[DFT (r2SCAN)] Ga-Zn-O in the amorphous phase (Ga:Zn at. ratio 5:1), O atom (bonded to 2 Ga and 2 Zn; 3.20 Å from the defect) at interstitial H (charge +1; as a hydroxyl; nearest metals Ga at 2.3 Å, Zn at 2.4 Å, Zn at 2.8 Å, Ga at 3.0 Å and Ga at 3.3 Å) (remark: not checked against measurements; a learned potential made the glass; without the cell's charged background, about 0.2 eV higher per unit of positive charge; with the core hole its sign may differ): O 1s binding energy shift in the initial-state approximation, relative to the O mean in the pristine film = 0.38 eV, change in the atom's initial-state O 1s binding energy on introducing the defect = 0.50 eV
[DFT (r2SCAN)] non-crystalline In–Ga–Zn oxide with [In]:[Ga]:[Zn] = 10:1:1, O atom (bonded to 1 In and 3 Zn; to 2 In and 2 Zn without the defect; 3.12 Å from the defect) at an O vacancy holding one H (charge -1; as H on metal; the missing O was bonded to 4 In; nearest metals In at 2.0 Å, In at 2.4 Å, Zn at 2.6 Å, In at 2.8 Å and In at 2.8 Å) (remark: not checked against measurements; a learned potential made the glass; it may ionize in a larger cell; metals trap two of the electrons, and in HSE06 such forms are almost never as stable as charge +1; includes a lasting rearrangement of the glass; without the cell's charged background, about 0.2 eV higher per unit of positive charge; with the core hole its sign may differ): O 1s binding energy shift in the initial-state approximation, relative to the O mean in the pristine film = 0.32 eV, change in the atom's initial-state O 1s binding energy on introducing the defect = 0.35 eV
[DFT (r2SCAN)] non-crystalline In–Ga–Zn oxide with [In]:[Ga]:[Zn] = 2:3:1, O atom (bonded to 1 In and 2 Ga; 2.71 Å from the defect) at an O vacancy with one H 3.0 Å away (charge -1; as H on metal; the missing O was bonded to 2 Ga and 1 Zn; the metals nearest to the vacant site are Zn at 1.8 Å, In at 2.0 Å, In at 2.5 Å, Ga at 3.3 Å and Ga at 3.5 Å) (remark: not checked against measurements; a learned potential made the glass; metals trap two of the electrons, and in HSE06 such forms are almost never as stable as charge +1; includes a lasting rearrangement of the glass; without the cell's charged background, about 0.2 eV higher per unit of positive charge; with the core hole its sign may differ): O 1s binding energy shift in the initial-state approximation, relative to the O mean in the pristine film = -0.11 eV, change in the atom's initial-state O 1s binding energy on introducing the defect = 0.42 eV
[DFT (r2SCAN)] In-Zn-O in the amorphous phase (In:Zn at. ratio 5:1), O atom (bonded to 4 In; 2.78 Å from the defect) at an O vacancy holding two H (charge +2; as one H on metal and a hydroxyl; the missing O was bonded to 3 In; nearest metals In at 2.0 Å, In at 2.1 Å, In at 2.3 Å, Zn at 3.4 Å and In at 3.6 Å) (remark: not checked against measurements; a learned potential made the glass; without the cell's charged background, about 0.2 eV higher per unit of positive charge; with the core hole its sign may differ): O 1s binding energy shift in the initial-state approximation, relative to the O mean in the pristine film = 0.49 eV, change in the atom's initial-state O 1s binding energy on introducing the defect = 0.60 eV
[DFT (r2SCAN)] amorphous In-Zn oxide (In:Zn = 1:2), O atom (bonded to 5 Zn; 3.34 Å from the defect) at interstitial H (charge +1; as a hydroxyl; nearest metals Zn at 2.3 Å, Zn at 2.4 Å, In at 2.5 Å, Zn at 2.5 Å and Zn at 2.6 Å) (remark: not checked against measurements; a learned potential made the glass; without the cell's charged background, about 0.2 eV higher per unit of positive charge; with the core hole its sign may differ): O 1s binding energy shift in the initial-state approximation, relative to the O mean in the pristine film = 0.07 eV, change in the atom's initial-state O 1s binding energy on introducing the defect = 0.14 eV
[DFT (r2SCAN)] amorphous In-Ga-Zn oxide (In:Ga:Zn = 4:1:1), O atom (bonded to 3 In; 2.61 Å from the defect) at an O vacancy with one H 2.5 Å away (charge -1; as H on metal; the missing O was bonded to 4 In; the metals nearest to the vacant site are In at 1.9 Å, In at 2.0 Å, In at 2.0 Å, In at 2.4 Å and In at 3.7 Å) (remark: not checked against measurements; a learned potential made the glass; the structure isn't a minimum in HSE06; it may ionize in a larger cell; metals trap two of the electrons, and in HSE06 such forms are almost never as stable as charge +1; includes a lasting rearrangement of the glass; without the cell's charged background, about 0.2 eV higher per unit of positive charge; with the core hole its sign may differ): O 1s binding energy shift in the initial-state approximation, relative to the O mean in the pristine film = -0.24 eV, change in the atom's initial-state O 1s binding energy on introducing the defect = -0.30 eV
[DFT (r2SCAN)] In-Zn-O in the amorphous phase (In:Zn at. ratio 2:1), O atom (bonded to 3 In; to 4 In without the defect; 2.30 Å from the defect) at an O vacancy (charge +2; the missing O was bonded to 3 In; nearest metals In at 2.1 Å, In at 2.5 Å, In at 2.8 Å, Zn at 3.0 Å and Zn at 3.3 Å) (remark: not checked against measurements; a learned potential made the glass; includes a lasting rearrangement of the glass; without the cell's charged background, about 0.2 eV higher per unit of positive charge; with the core hole its sign may differ): O 1s binding energy shift in the initial-state approximation, relative to the O mean in the pristine film = 0.12 eV, change in the atom's initial-state O 1s binding energy on introducing the defect = 0.21 eV
[DFT (r2SCAN)] amorphous In-Ga-Zn oxide (In:Ga:Zn = 1:4:1), O atom (bonded to 1 Ga and 2 Zn; 2.91 Å from the defect) at interstitial H (charge +1; as a hydroxyl; nearest metals Ga at 2.3 Å, Zn at 2.3 Å, Ga at 2.4 Å, Ga at 2.5 Å and In at 2.8 Å) (remark: not checked against measurements; a learned potential made the glass; without the cell's charged background, about 0.2 eV higher per unit of positive charge; with the core hole its sign may differ): O 1s binding energy shift in the initial-state approximation, relative to the O mean in the pristine film = -0.25 eV, change in the atom's initial-state O 1s binding energy on introducing the defect = 0.19 eV
[DFT (r2SCAN)] non-crystalline In–Ga–Zn oxide with [In]:[Ga]:[Zn] = 2:1:3, O atom (bonded to 2 In, 1 Ga and 1 Zn; 2.73 Å from the defect) at an O vacancy holding one H (charge +1; as H on metal; the missing O was bonded to 4 In; nearest metals In at 2.1 Å, In at 2.2 Å, In at 2.4 Å, In at 2.7 Å and Zn at 3.0 Å) (remark: not checked against measurements; a learned potential made the glass; without the cell's charged background, about 0.2 eV higher per unit of positive charge; with the core hole its sign may differ): O 1s binding energy shift in the initial-state approximation, relative to the O mean in the pristine film = -0.09 eV, change in the atom's initial-state O 1s binding energy on introducing the defect = 0.04 eV
[DFT (r2SCAN)] In-Ga-O in the amorphous phase (In:Ga at. ratio 2:1), O atom (bonded to 4 In; 3.80 Å from the defect) at an O vacancy (charge 0; the missing O was bonded to 2 In and 1 Ga; nearest metals Ga at 1.6 Å, In at 1.9 Å, In at 2.6 Å, Ga at 3.1 Å and In at 3.6 Å) (remark: not checked against measurements; a learned potential made the glass; with the core hole its sign may differ): O 1s binding energy shift in the initial-state approximation, relative to the O mean in the pristine film = -0.52 eV, change in the atom's initial-state O 1s binding energy on introducing the defect = 0.04 eV
[DFT (r2SCAN)] Ga-Zn-O in the amorphous phase (Ga:Zn at. ratio 2:1), O atom (bonded to 3 Ga; 3.67 Å from the defect) at interstitial H (charge -1; as H on metal; nearest metals Ga at 1.6 Å, Zn at 1.8 Å, Ga at 3.0 Å, Ga at 3.1 Å and Ga at 3.2 Å) (remark: not checked against measurements; a learned potential made the glass; usually not the lowest form at this charge; includes a lasting rearrangement of the glass; without the cell's charged background, about 0.2 eV higher per unit of positive charge; with the core hole its sign may differ): O 1s binding energy shift in the initial-state approximation, relative to the O mean in the pristine film = 0.23 eV, change in the atom's initial-state O 1s binding energy on introducing the defect = 0.01 eV
[DFT (r2SCAN)] amorphous In-Ga-Zn oxide (In:Ga:Zn = 3:1:1), O atom (bonded to 2 In and 1 Ga; 2.82 Å from the defect) at an O vacancy holding one H (charge -1; as H on metal; the missing O was bonded to 2 In and 2 Zn; nearest metals Zn at 1.9 Å, In at 2.2 Å, In at 2.3 Å, Zn at 2.3 Å and Zn at 3.0 Å) (remark: not checked against measurements; a learned potential made the glass; it may ionize in a larger cell; metals trap two of the electrons, and in HSE06 such forms are almost never as stable as charge +1; without the cell's charged background, about 0.2 eV higher per unit of positive charge; with the core hole its sign may differ): O 1s binding energy shift in the initial-state approximation, relative to the O mean in the pristine film = -0.15 eV, change in the atom's initial-state O 1s binding energy on introducing the defect = -0.11 eV
[DFT (r2SCAN)] In-Ga-O in the amorphous phase (In:Ga at. ratio 1:5), O atom (bonded to 1 In and 2 Ga; 2.30 Å from the defect) at interstitial H (charge -1; as a hydroxyl; nearest metals Ga at 2.6 Å, Ga at 2.6 Å, Ga at 2.8 Å, Ga at 2.8 Å and In at 3.0 Å) (remark: not checked against measurements; a learned potential made the glass; the structure isn't a minimum in HSE06; metals trap two of the electrons, and in HSE06 such forms are almost never as stable as charge +1; includes a lasting rearrangement of the glass; without the cell's charged background, about 0.2 eV higher per unit of positive charge; with the core hole its sign may differ): O 1s binding energy shift in the initial-state approximation, relative to the O mean in the pristine film = -0.27 eV, change in the atom's initial-state O 1s binding energy on introducing the defect = 0.08 eV